Relaxed structures from a DFT study of a Ga vacancy near the interface of pseudomorphic Al0.25Ga0.75N on GaN(0001)

They can include metastable forms and reference structures, such as a clean host or a free molecule. Learned potentials proposed many of the starting structures, and made any amorphous part.

A periodic cell (Al40Ga279N320, charge +1), relaxed in HSE06:
639
Lattice="12.7344 11.0283 0 -12.7344 11.0283 0 0 0 25.7721" pbc="T T T"
N -0.001 1.84 0.712
N -4.779 4.594 0.712
N -1.591 4.594 0.712
N 1.589 4.594 0.714
N 4.775 4.595 0.717
N -6.368 7.352 0.668
N -3.185 7.354 0.712
N -0.001 7.352 0.669
N 3.182 7.355 0.715
N 6.365 7.353 0.672
N -11.142 10.108 0.713
N -7.962 10.108 0.714
N -4.775 10.108 0.715
N -1.595 10.108 0.714
N 1.592 10.108 0.713
N 4.772 10.108 0.714
N 7.96 10.108 0.714
N 11.14 10.108 0.713
N -9.551 12.867 0.669
N -6.368 12.868 0.717
N -3.185 12.866 0.672
N -0.002 12.869 0.714
N 3.182 12.867 0.668
N 6.366 12.868 0.712
N 9.55 12.866 0.668
N -4.778 15.623 0.711
N -1.591 15.623 0.717
N 1.589 15.623 0.713
N 4.776 15.622 0.712
N -3.184 18.383 0.717
N -0.001 18.381 0.67
N 3.182 18.383 0.713
Ga -3.185 3.671 1.337
Ga 3.18 3.67 1.342
Ga -4.781 6.435 1.338
Ga -1.589 6.435 1.338
Ga 1.584 6.436 1.34
Ga 4.777 6.438 1.343
Ga -6.369 9.183 1.34
Ga -0.001 9.184 1.339
Ga 6.366 9.187 1.341
Ga -11.14 11.95 1.339
Ga -7.967 11.949 1.342
Ga -4.771 11.948 1.343
Ga -1.596 11.949 1.341
Ga 1.596 11.95 1.339
Ga 4.769 11.951 1.338
Ga 7.963 11.952 1.338
Ga 11.136 11.951 1.338
Ga -3.184 14.699 1.341
Ga 3.183 14.699 1.338
Ga -4.782 17.465 1.341
Ga -1.586 17.466 1.343
Ga 1.587 17.464 1.339
Ga 4.779 17.464 1.338
Ga -0.001 20.214 1.339
Ga -0.002 3.676 1.351
Ga -9.552 9.19 1.352
Ga -3.184 9.188 1.353
Ga 3.182 9.192 1.353
Ga 9.55 9.193 1.354
Ga -6.368 14.704 1.354
Ga 0.001 14.704 1.354
Ga 6.366 14.705 1.35
N -3.185 3.674 3.293
N -0.001 3.676 3.302
N 3.183 3.674 3.296
N -4.778 6.434 3.293
N -1.591 6.434 3.294
N 1.589 6.434 3.295
N 4.776 6.434 3.296
N -9.552 9.19 3.302
N -6.368 9.188 3.295
N -3.185 9.19 3.303
N -0.001 9.188 3.294
N 3.182 9.191 3.303
N 6.366 9.188 3.295
N 9.55 9.191 3.303
N -11.142 11.949 3.294
N -7.962 11.948 3.296
N -4.775 11.948 3.296
N -1.595 11.948 3.295
N 1.592 11.949 3.294
N 4.772 11.949 3.294
N 7.96 11.948 3.294
N 11.14 11.948 3.294
N -6.368 14.705 3.303
N -3.185 14.703 3.295
N -0.001 14.704 3.303
N 3.182 14.702 3.294
N 6.366 14.704 3.301
N -4.778 17.462 3.295
N -1.591 17.463 3.296
N 1.589 17.463 3.295
N 4.776 17.462 3.293
N -0.001 20.217 3.295
Ga -0.001 1.837 3.932
Ga -4.776 4.596 3.931
Ga -1.594 4.596 3.932
Ga 1.591 4.596 3.933
Ga 4.773 4.596 3.934
Ga -6.368 7.351 3.935
Ga -3.185 7.35 3.932
Ga -0.002 7.352 3.935
Ga 3.182 7.352 3.933
Ga 6.366 7.353 3.937
Ga -11.144 10.11 3.932
Ga -7.959 10.109 3.933
Ga -4.777 10.109 3.933
Ga -1.592 10.109 3.933
Ga 1.589 10.11 3.932
Ga 4.775 10.111 3.932
Ga 7.957 10.111 3.933
Ga 11.143 10.111 3.932
Ga -9.553 12.866 3.936
Ga -6.369 12.865 3.934
Ga -3.184 12.866 3.937
Ga -0.001 12.865 3.933
Ga 3.183 12.867 3.935
Ga 6.366 12.866 3.932
Ga 9.55 12.867 3.935
Ga -4.776 15.624 3.934
Ga -1.593 15.624 3.934
Ga 1.592 15.624 3.932
Ga 4.774 15.624 3.931
Ga -3.185 18.38 3.934
Ga 0 18.381 3.936
Ga 3.183 18.379 3.932
N -0.001 1.838 5.887
N -4.776 4.595 5.887
N -1.593 4.595 5.887
N 1.591 4.595 5.888
N 4.774 4.595 5.889
N -6.368 7.352 5.889
N -3.185 7.352 5.887
N -0.001 7.352 5.889
N 3.183 7.352 5.888
N 6.366 7.352 5.89
N -11.144 10.11 5.888
N -7.96 10.109 5.888
N -4.777 10.11 5.888
N -1.593 10.11 5.888
N 1.59 10.11 5.888
N 4.774 10.11 5.888
N 7.957 10.11 5.888
N 11.142 10.11 5.888
N -9.552 12.866 5.89
N -6.368 12.866 5.889
N -3.185 12.867 5.89
N -0.001 12.866 5.888
N 3.182 12.866 5.889
N 6.366 12.866 5.887
N 9.55 12.866 5.889
N -4.776 15.624 5.889
N -1.593 15.624 5.889
N 1.591 15.624 5.888
N 4.774 15.624 5.887
N -3.185 18.38 5.889
N -0.001 18.381 5.89
N 3.183 18.38 5.887
Ga -3.185 3.677 6.523
Ga -0.002 3.676 6.523
Ga 3.182 3.677 6.524
Ga -4.776 6.433 6.523
Ga -1.594 6.433 6.523
Ga 1.59 6.433 6.523
Ga 4.774 6.433 6.524
Ga -9.552 9.19 6.523
Ga -6.369 9.19 6.523
Ga -3.185 9.189 6.523
Ga -0.001 9.19 6.524
Ga 3.182 9.191 6.523
Ga 6.366 9.192 6.524
Ga 9.55 9.191 6.524
Ga -11.145 11.947 6.523
Ga -7.96 11.947 6.524
Ga -4.777 11.947 6.524
Ga -1.592 11.947 6.524
Ga 1.591 11.947 6.523
Ga 4.775 11.948 6.523
Ga 7.957 11.948 6.523
Ga 11.141 11.948 6.523
Ga -6.368 14.704 6.524
Ga -3.185 14.705 6.525
Ga -0.001 14.704 6.524
Ga 3.183 14.705 6.523
Ga 6.366 14.705 6.523
Ga -4.776 17.462 6.525
Ga -1.593 17.462 6.524
Ga 1.592 17.461 6.523
Ga 4.774 17.461 6.523
Ga -0.001 20.219 6.523
N -3.185 3.676 8.479
N -0.002 3.676 8.481
N 3.182 3.677 8.479
N -4.776 6.433 8.479
N -1.593 6.433 8.479
N 1.59 6.433 8.479
N 4.774 6.433 8.48
N -9.552 9.19 8.481
N -6.369 9.19 8.479
N -3.185 9.19 8.481
N -0.001 9.19 8.479
N 3.182 9.191 8.481
N 6.366 9.191 8.479
N 9.55 9.191 8.482
N -11.144 11.947 8.479
N -7.96 11.947 8.48
N -4.777 11.947 8.48
N -1.593 11.947 8.479
N 1.591 11.947 8.479
N 4.774 11.948 8.479
N 7.958 11.948 8.479
N 11.141 11.948 8.479
N -6.368 14.705 8.483
N -3.185 14.705 8.481
N -0.001 14.705 8.482
N 3.183 14.705 8.479
N 6.366 14.704 8.481
N -4.776 17.461 8.481
N -1.593 17.462 8.48
N 1.591 17.461 8.479
N 4.774 17.461 8.479
N -0.001 20.219 8.479
Ga -0.002 1.837 9.114
Ga -4.776 4.596 9.115
Ga -1.595 4.596 9.114
Ga 1.591 4.596 9.114
Ga 4.772 4.596 9.114
Ga -3.185 7.35 9.114
Ga -6.368 7.351 9.112
Ga -0.002 7.352 9.112
Ga 3.181 7.352 9.113
Ga 6.366 7.353 9.111
Ga -11.145 10.11 9.114
Ga -7.959 10.109 9.114
Ga -4.778 10.108 9.113
Ga -1.592 10.109 9.114
Ga 1.589 10.11 9.114
Ga 4.775 10.111 9.114
Ga 7.957 10.111 9.114
Ga 11.143 10.111 9.114
Ga -9.553 12.866 9.111
Ga -6.369 12.865 9.114
Ga -3.184 12.866 9.111
Ga 0 12.865 9.113
Ga 3.183 12.867 9.112
Ga 6.366 12.866 9.114
Ga 9.55 12.867 9.112
Ga -4.775 15.624 9.114
Ga -1.593 15.624 9.114
Ga 1.593 15.624 9.114
Ga 4.773 15.624 9.114
Ga -3.184 18.38 9.114
Ga 0 18.381 9.111
Ga 3.183 18.379 9.114
N -0.001 1.836 11.072
N -4.774 4.596 11.072
N -1.596 4.596 11.072
N 1.592 4.597 11.071
N 4.771 4.596 11.074
N -3.185 7.349 11.072
N -6.368 7.351 11.067
N -0.002 7.352 11.067
N 3.181 7.351 11.071
N 6.366 7.354 11.068
N -11.146 10.111 11.072
N -7.958 10.109 11.072
N -4.779 10.108 11.071
N -1.591 10.11 11.072
N 1.588 10.111 11.072
N 4.775 10.112 11.072
N 7.955 10.112 11.071
N 11.145 10.112 11.072
N -9.553 12.866 11.066
N -6.369 12.864 11.074
N -3.184 12.866 11.068
N -0.001 12.863 11.071
N 3.182 12.867 11.067
N 6.366 12.864 11.072
N 9.55 12.867 11.067
N -4.774 15.625 11.075
N -1.595 15.625 11.073
N 1.594 15.625 11.072
N 4.772 15.625 11.072
N -3.185 18.379 11.073
N 0.001 18.382 11.066
N 3.183 18.378 11.072
Ga -3.185 3.674 11.708
Ga -0.002 3.676 11.696
Ga 3.179 3.673 11.704
Ga -4.779 6.433 11.708
Ga -1.592 6.434 11.708
Ga 1.587 6.435 11.707
Ga 4.774 6.437 11.702
Ga -9.552 9.19 11.696
Ga -6.369 9.186 11.707
Ga -3.185 9.188 11.696
Ga -0.001 9.187 11.707
Ga 3.182 9.191 11.696
Ga 6.365 9.192 11.705
Ga 9.55 9.194 11.694
Ga -11.143 11.948 11.708
Ga -7.965 11.946 11.704
Ga -4.774 11.945 11.702
Ga -1.593 11.946 11.705
Ga 1.593 11.948 11.708
Ga 4.772 11.95 11.708
Ga 11.139 11.95 11.708
Ga 7.96 11.95 11.708
Ga -6.369 14.704 11.694
Ga -3.183 14.701 11.705
Ga 0.002 14.703 11.693
Ga 3.183 14.702 11.708
Ga 6.366 14.705 11.697
Ga -4.779 17.465 11.705
Ga -1.588 17.464 11.702
Ga 1.59 17.463 11.707
Ga 4.777 17.462 11.708
Ga -0.001 20.217 11.707
N -0.002 3.676 13.646
N -9.552 9.19 13.646
N -3.185 9.188 13.646
N 3.181 9.192 13.646
N 9.55 9.194 13.644
N 0.002 14.703 13.644
N 6.366 14.704 13.646
N -3.185 3.641 13.67
N 3.179 3.64 13.667
N -4.807 6.45 13.67
N -1.563 6.45 13.67
N 1.56 6.451 13.67
N 4.801 6.454 13.664
N -6.369 9.154 13.67
N -0.001 9.155 13.67
N 6.365 9.159 13.668
N -11.114 11.965 13.67
N -7.993 11.962 13.667
N -4.746 11.96 13.664
N -1.621 11.962 13.668
N 1.62 11.965 13.67
N 4.744 11.966 13.67
N 7.988 11.965 13.671
N 11.112 11.966 13.67
N -6.369 14.704 13.652
N -3.184 14.669 13.674
N 3.183 14.67 13.67
N -4.806 17.48 13.674
N -1.559 17.481 13.665
N 1.562 17.479 13.67
N 4.805 17.478 13.67
N 0 20.185 13.67
Ga -0.001 1.841 14.284
Ga -4.778 4.594 14.285
Ga -1.593 4.594 14.284
Ga 1.586 4.595 14.282
Ga 4.766 4.599 14.268
Al -6.368 7.35 14.271
Ga -3.185 7.351 14.284
Al -0.003 7.351 14.27
Ga 3.178 7.357 14.282
Al 6.359 7.358 14.259
Ga -11.141 10.109 14.284
Ga -7.962 10.105 14.282
Ga -4.775 10.103 14.282
Ga -1.594 10.105 14.282
Ga 1.591 10.109 14.284
Ga 4.771 10.111 14.283
Ga 7.959 10.111 14.283
Ga 11.142 10.111 14.283
Al -9.553 12.866 14.269
Ga -6.369 12.857 14.268
Al -3.184 12.858 14.259
Ga 0 12.867 14.282
Al 3.182 12.867 14.27
Ga 6.366 12.869 14.284
Al 9.549 12.867 14.271
Ga -4.776 15.624 14.268
Ga -1.583 15.626 14.271
Ga 1.592 15.623 14.283
Ga 4.777 15.622 14.284
Ga -3.177 18.389 14.271
Al 0.003 18.383 14.268
Ga 3.184 18.381 14.284
N 0 1.873 16.242
N -4.807 4.577 16.242
N -1.563 4.577 16.242
N 1.56 4.578 16.241
N 4.798 4.585 16.227
N -6.368 7.35 16.167
N -3.185 7.385 16.242
N -0.002 7.351 16.166
N 3.18 7.389 16.243
N 6.357 7.356 16.156
N -11.112 10.093 16.242
N -7.99 10.09 16.242
N -4.746 10.089 16.243
N -1.624 10.089 16.241
N 1.619 10.093 16.242
N 4.741 10.094 16.241
N 7.987 10.091 16.244
N 11.113 10.093 16.242
N -9.549 12.868 16.168
N -6.366 12.892 16.227
N -3.187 12.858 16.156
N -0.004 12.902 16.244
N 3.18 12.867 16.167
N 6.366 12.901 16.243
N 9.55 12.866 16.168
N -1.557 15.612 16.231
N 1.561 15.607 16.242
N 4.805 15.605 16.242
N -3.177 18.419 16.231
N 0.002 18.383 16.167
N 3.184 18.415 16.242
N -4.805 15.608 16.26
Ga -3.185 3.668 16.845
Al -0.003 3.676 16.839
Ga 3.178 3.669 16.838
Ga -4.784 6.435 16.845
Ga -1.587 6.435 16.844
Ga 1.58 6.437 16.842
Ga 4.776 6.441 16.836
Al -9.552 9.189 16.839
Ga -6.369 9.177 16.843
Al -3.184 9.185 16.839
Ga -0.001 9.179 16.843
Al 3.18 9.193 16.839
Ga 6.362 9.188 16.839
Al 9.552 9.195 16.835
Ga -7.968 11.947 16.839
Ga -4.769 11.944 16.836
Ga -1.598 11.945 16.838
Ga -11.137 11.952 16.844
Ga 1.598 11.952 16.844
Ga 4.766 11.955 16.843
Ga 7.965 11.954 16.845
Ga 11.135 11.954 16.843
Al -6.377 14.699 16.774
Ga -3.178 14.693 16.792
Al 0.003 14.705 16.835
Ga 3.184 14.697 16.843
Al 6.367 14.704 16.841
Ga -4.784 17.474 16.792
Ga -1.581 17.469 16.833
Ga 1.587 17.466 16.843
Ga 4.782 17.464 16.844
Ga 0.001 20.214 16.843
N -0.004 3.676 18.733
N -9.554 9.188 18.733
N -3.184 9.184 18.734
N 3.179 9.194 18.734
N 9.556 9.204 18.734
N -2.959 14.533 18.724
N -6.576 14.585 18.659
N 0.012 14.704 18.733
N 6.367 14.705 18.734
N -4.812 17.745 18.724
N -3.186 3.639 18.803
N 3.173 3.641 18.802
N -4.809 6.45 18.803
N -1.561 6.45 18.803
N 1.555 6.451 18.802
N 4.796 6.459 18.803
N -6.37 9.147 18.802
N 0.003 9.146 18.802
N 6.355 9.175 18.802
N -1.614 11.945 18.802
N -11.109 11.968 18.803
N -7.995 11.956 18.802
N -4.744 11.953 18.803
N 1.623 11.967 18.803
N 4.739 11.975 18.802
N 7.99 11.968 18.803
N 11.111 11.972 18.802
N 3.186 14.668 18.802
N -1.55 17.487 18.801
N 1.561 17.481 18.802
N 4.807 17.479 18.803
N 0.001 20.186 18.803
Ga 0 1.848 19.408
Ga -4.783 4.59 19.408
Ga -1.59 4.59 19.408
Ga 1.571 4.594 19.408
Ga 4.736 4.625 19.433
Al -6.368 7.346 19.407
Al -0.005 7.348 19.407
Ga -3.186 7.352 19.408
Ga 3.164 7.37 19.41
Al 6.302 7.397 19.431
Ga -11.133 10.108 19.408
Ga -7.97 10.092 19.408
Ga -4.771 10.083 19.41
Ga -1.593 10.084 19.409
Ga 1.593 10.108 19.408
Ga 4.754 10.124 19.409
Ga 7.963 10.114 19.409
Ga 11.145 10.119 19.409
Ga -6.362 12.818 19.433
Al -3.179 12.789 19.431
Al -9.552 12.866 19.407
Ga 0.003 12.87 19.409
Al 3.181 12.871 19.407
Ga 6.366 12.877 19.408
Al 9.55 12.869 19.407
Ga 1.599 15.623 19.409
Ga 4.785 15.619 19.408
Ga -1.535 15.653 19.43
Ga -3.13 18.418 19.43
Al 0.014 18.39 19.407
Ga 3.186 18.387 19.408
N -6.368 7.351 21.297
N -0.002 7.351 21.297
N 6.356 7.358 21.305
N -9.551 12.867 21.297
N -3.186 12.855 21.305
N 3.181 12.868 21.297
N 9.55 12.866 21.297
N 0 18.381 21.297
N 0 1.877 21.366
N -4.809 4.576 21.366
N -1.562 4.576 21.366
N 1.555 4.578 21.366
N 4.797 4.581 21.373
N -3.185 7.388 21.366
N 3.181 7.391 21.368
N -11.11 10.091 21.366
N -7.993 10.086 21.366
N -4.744 10.089 21.368
N -1.625 10.085 21.367
N 1.621 10.091 21.366
N 4.738 10.095 21.367
N 7.99 10.091 21.367
N 11.113 10.094 21.366
N -6.369 12.894 21.373
N -0.003 12.904 21.367
N 6.365 12.904 21.366
N -1.551 15.61 21.371
N 1.562 15.606 21.366
N 4.808 15.605 21.366
N -3.175 18.425 21.371
N 3.183 18.417 21.366
N -4.805 15.607 21.61
Ga -3.186 3.668 21.972
Al -0.005 3.676 21.974
Ga 3.166 3.663 21.978
Ga -4.784 6.435 21.972
Ga -1.587 6.436 21.973
Ga 1.579 6.438 21.975
Ga 4.772 6.443 21.99
Al -9.553 9.187 21.974
Ga -6.369 9.176 21.975
Al -3.185 9.185 21.975
Ga 0 9.178 21.974
Al 3.179 9.193 21.976
Ga 6.361 9.199 21.979
Al 9.554 9.205 21.978
Ga -7.979 11.939 21.978
Ga -4.77 11.94 21.99
Ga -1.589 11.939 21.979
Ga -11.139 11.951 21.973
Ga 1.6 11.951 21.973
Ga 4.765 11.957 21.974
Ga 7.965 11.956 21.972
Ga 11.135 11.957 21.973
Al -6.423 14.673 21.994
Ga -3.135 14.668 21.984
Al 0.013 14.702 21.978
Ga 3.187 14.696 21.974
Al 6.367 14.705 21.973
Ga -4.783 17.523 21.984
Ga -1.576 17.472 21.989
Ga 1.587 17.467 21.974
Ga 4.783 17.464 21.973
Ga 0.002 20.213 21.974
N -3.185 3.636 23.927
N 3.181 3.637 23.93
N -0.002 3.676 23.866
N -4.811 6.452 23.928
N -1.559 6.453 23.928
N 1.556 6.453 23.929
N 4.807 6.454 23.936
N -6.369 9.15 23.929
N -0.001 9.15 23.929
N -9.552 9.19 23.866
N -3.185 9.189 23.867
N 3.182 9.191 23.867
N 6.365 9.153 23.93
N 9.55 9.192 23.867
N -11.109 11.967 23.928
N -7.995 11.966 23.93
N -4.742 11.965 23.936
N -1.626 11.965 23.93
N 1.624 11.967 23.928
N 4.739 11.968 23.928
N 7.992 11.967 23.928
N 11.108 11.968 23.928
N -6.376 14.7 23.877
N -3.178 14.661 23.936
N 0 14.704 23.867
N 3.183 14.665 23.928
N 6.366 14.704 23.865
N -4.811 17.49 23.936
N -1.558 17.482 23.935
N 1.556 17.481 23.929
N 4.808 17.481 23.928
N -0.001 20.18 23.928
Ga -0.001 1.844 24.533
Ga -4.781 4.592 24.532
Ga -1.59 4.592 24.533
Ga 1.582 4.593 24.536
Ga 4.77 4.596 24.544
Al -6.368 7.35 24.542
Ga -3.185 7.355 24.533
Al -0.003 7.351 24.543
Ga 3.177 7.361 24.538
Ga -11.138 10.107 24.534
Ga -7.965 10.103 24.536
Ga -4.772 10.1 24.538
Ga -1.597 10.103 24.536
Ga 1.594 10.107 24.534
Ga 4.767 10.11 24.536
Ga 7.962 10.11 24.536
Ga 11.14 10.11 24.535
Al -9.554 12.865 24.545
Ga -6.37 12.862 24.544
Ga 0.001 12.871 24.536
Al 3.182 12.867 24.543
Ga 6.366 12.873 24.533
Al 9.55 12.867 24.542
Ga -4.78 15.622 24.535
Ga -1.58 15.623 24.543
Ga 1.59 15.622 24.535
Ga 4.78 15.621 24.533
Ga -3.179 18.393 24.543
Al 0.003 18.383 24.546
Ga 3.184 18.385 24.534
Al 6.361 7.358 24.551
Al -3.182 12.859 24.551
